DFT results

Calculations on CsNdO₆Se₂ [C2/c] with r2SCAN (remark: 4f levels left out) yield a theoretical band gap of 4.48 eV. Calculations on Mg₃SrZn₃ [P6₃/m] with r2SCAN yield a nearest neighbours (Zn–Zn) of 2.77 Å, a nearest neighbours (Mg–Zn) of 2.79 Å and a nearest neighbours (Sr–Zn) of 3.03 Å. With r2SCAN, we obtain for MoO₄Zn [P2/c] an electrons per atom (filled shells, Zn 3d) of 9.9, a band centre from the valence band top (filled shells, Zn 3d) of -4.19 eV, an electrons per atom (filled shells, Mo 4d) of 3.3, a band centre from the valence band top (filled shells, Mo 4d) of -4.20 eV, an electrons per atom (filled shells, O 2p) of 4.9 and a band centre from the valence band top (filled shells, O 2p) of -2.62 eV. Calculations on Ru₅Ti₄V [P4/mmm] with r2SCAN yield an energy of formation of -0.72 eV per atom. With r2SCAN, we obtain for Al₂Si₂Sr [P3̄m1] a permittivity at 633 nm (ε1) of 18 and a permittivity at 633 nm (ε2) of 9.5. Calculations on MgN₈Na₄Np₃ [R3̄m] with r2SCAN yield an electron density of states mass of 4.5 m_e, an effective density of conduction states at 300 K of 2.4e+20 per cm³, a distance to the next conduction band of its spin of 0.03 eV, a distance to the conduction bottom of the other spin of 0.16 eV, a hole mass of 17 m_e and a hole density of states mass of 9.4 m_e. Calculations on Ni₂Rh₅Ru [I4/mmm] with r2SCAN yield a mean Bader charge (Ni) of 0.24 e, a mean Bader charge (Ru) of 0.14 e and a mean Bader charge (Rh) of -0.12 e. With r2SCAN, we obtain for BiGaO₄Sr [Cmcm] a bulk modulus of 84 GPa. Calculations on Cl₄Cs₂IrO₂ [I4/mmm] with r2SCAN+rVV10 yield a mean electron mass of 11.00 electron masses. Calculations on As₂PtSr [Cmcm] with r2SCAN yield a resistivity times mean free path along worst axis of 45.3 ×10⁻¹⁶ Ω m². With r2SCAN, we obtain for LaPt₂Zn [R3̄m] a theoretical band gap with spin-orbit coupling of 0.00 eV. With r2SCAN, we obtain for NbO₁₂P₄ [C2/c] an electron density of states mass of 13 m_e, an effective density of conduction states at 300 K of 1.2e+21 per cm³, a distance to the next conduction band of its spin of 0.08 eV, a hole density of states mass of 26 m_e, an effective density of valence states at 300 K of 3.3e+21 per cm³ and a distance to the next valence band of its spin of 2.58 eV. With r2SCAN+rVV10, we obtain for AgCl₆DyFr₂ [Fm3̄m] (remark: 4f levels left out) a theoretical band gap of 4.27 eV. Calculations on AuBa₂CuO₄ [P4/mmm] with r2SCAN yield a states at Fermi level with spin-orbit coupling of 0.45 per eV per atom. With r2SCAN+rVV10, we obtain for Rb4Pd3Br10 [I4/mmm] an electrons per atom (filled shells, Rb 4p) of 6.0, a band centre from the Fermi level (filled shells, Rb 4p) of -10.26 eV, an electrons per atom (filled shells, Pd 4d) of 8.9, a band centre from the Fermi level (filled shells, Pd 4d) of -2.54 eV, an electrons per atom (filled shells, Br 4p) of 5.5 and a band centre from the Fermi level (filled shells, Br 4p) of -2.58 eV. Calculations on AgAuYZn [F4̄3m] with r2SCAN yield a plasma frequency of 5.75 eV, a rms Fermi velocity of 6.26 ×10⁵ m/s and a resistivity times mean free path of 10.1 ×10⁻¹⁶ Ω m². With r2SCAN, we obtain for AgSnY [P6₃mc] an energy of formation of -0.67 eV per atom. Calculations on Ba4YFe3O12 [P-1] with r2SCAN+U yield a distance to the next valence band of its spin of 0.30 eV. Calculations on monoclinic AgCNS with r2SCAN shifted to the HSE06 gap yield a refractive index at 589 nm (at 32° from c) of 1.95, a refractive index at 589 nm (along b) of 2.26 and a refractive index at 589 nm (at 37° from a) of 2.42. With r2SCAN, we obtain for AlCa₂Pd₃ [R3̄m] an interband ε2 (0.5 eV) of 25, an interband ε2 (0.75 eV) of 46, an interband ε2 (1 eV) of 41, an interband ε2 (1.25 eV) of 36, an interband ε2 (1.5 eV) of 29 and an interband ε2 (2 eV) of 12. With r2SCAN+rVV10, we obtain for CrK₂Se₄Zn₂ [C2/m] an electrons per atom (filled shells, Se 4p) of 5.1 and a band centre from the valence band top (filled shells, Se 4p) of -2.69 eV. With r2SCAN, we obtain for Ru3AlGe2 [Cmmm] a nearest neighbours (Ru–Ge) of 2.55 Å and a nearest neighbours (Ru–Al) of 2.58 Å. With r2SCAN+U, we obtain for F₅NaOPuRb₂ [I4mm] an energy above hull of 69 meV/atom and a density of 5.11 g/cm³. With r2SCAN, we obtain for Cs2KNaSn4 [Cmcm] a mean Bader basin volume (Cs) of 43.2 Å³, a mean Bader basin volume (K) of 27.5 Å³, a mean Bader basin volume (Na) of 11.7 Å³ and a mean Bader basin volume (Sn) of 52.1 Å³.